The band of the torsion of OH bonded to Si (one mode per cell) at the reacting site after the step O-H* + O-MoOCl3* → (O)2MoOCl2* + HCl (earlier: MoOCl4 binds at O-H and loses Cl as HCl) on SiO2 (amorphous, surface OH: 4.1 nm⁻²) (cell covering 1.5 square nanometres) was studied in PBEsol (remark: such values missed their lab check in r2SCAN+rVV10; one small patch, and a learned potential made the glass; another conformer than in r2SCAN+rVV10; the product may have lower forms; less sure, as it couples to atoms that were held), where its harmonic wavenumber equals 490 cm-1.